Simulation summary

formula & symmetry & functional & density [g/cm³] \\
\hline
WLaN$_3$ & Amm2 & r²SCAN & 9.16 \\
CrV$_5$Si$_2$ & P$\bar{4}$m2 & r²SCAN & 6.00 \\
AgCu(SO4)2 & C2/m & r²SCAN & 4.18 \\
VSe$_2$ & R$\bar{3}$m & r2SCAN+rVV10 & 5.51 \\
KNpF4 & Cmmm & r²SCAN & 5.81 \\
Cu$_2$LaF$_8$ & C2 & r²SCAN & 4.85 \\
Ta$_2$Ca$_2$O$_6$F & Fd$\bar{3}$m & r²SCAN & 6.71 \\
triclinic ZnAl$_2$B$_{28}$ & P1, No. 1 & r²SCAN & 2.89 \\
Sn$_3$InPd$_4$La$_2$ & P$\bar{4}$m2 & r²SCAN & 8.58 \\
Ba2CaNi3F12 & R-3m & r2SCAN+U & 4.74 \\
ZnCrVO4 & Imma & r2SCAN+U & 5.26 \\
PdCo & Cmmm & r²SCAN & 10.4 \\
MgCa$_4$Sr$_{15}$ & P4/mmm & r²SCAN & 2.41 \\
GaZn$_4$Ag$_3$ & P4/mmm & r²SCAN & 8.67 \\
Zr$_4$C$_2$S & R$\bar{3}$m & r²SCAN & 6.10 \\
NiFe$_2$Ti$_3$P$_6$O$_{24}$ & P1 & r2SCAN+U & 3.36 \\